Calculated properties

Calculations on the (102) surface plane of O1 S1 Zn2 (space group #122) with r2SCAN+rVV10 yield an IP of 6.23 eV.